When Al₂GeTe (#122) is calculated with HSE06 (remark: without LO-TO splitting), the ω_max(Γ) is 390 cm^-1.
We ran r2SCAN+U on Fe₈O₉ (#2) (remark: without LO-TO splitting) and found that its ω_max(Γ) is 557 cm^-1.
We ran r2SCANh on Ba₈ZrTi₇O₂₄ (#107) (remark: without LO-TO splitting) and found that its ω_max(Γ) is 817 cm^-1.
When CdSb-type ZnAs is calculated with r2SCAN (remark: without LO-TO splitting), the ω_max(Γ) is 260 cm^-1.
We ran r2SCANh on SrLa2Mg3Sb2O12 (P1) (remark: without LO-TO splitting) and found that its ω_max(Γ) is 731 cm^-1.
When K₂Sr(SO₄)₂ (#5) is calculated with r2SCAN (remark: without LO-TO splitting), the ω_max(Γ) is 1157 cm^-1.
We ran r2SCAN0 on K2HfF6 (C2/c) (remark: without LO-TO splitting) and found that its ω_max(Γ) is 563 cm^-1.
When SrHf(BO3)2 (R-3) is calculated with PBE0 (remark: without LO-TO splitting), the ω_max(Γ) is 1272 cm^-1.